Computed values

At the HSE06 on r2SCAN geometries level, a Ga atom (bonded to 5 O; 3.70 Å from the defect) at an O vacancy holding one H (charge +1; as H on metal; the missing O was bonded to 3 Ga; nearest metals Ga at 1.9 Å, Ga at 2.2 Å, Ga at 2.6 Å, Ga at 2.7 Å and Ga at 2.9 Å) in amorphous Ga2O3 (remark: such values missed their lab check; a learned potential made the glass) shows a C_Q (e²qQ/h) of ⁷¹Ga of 24.1 MHz.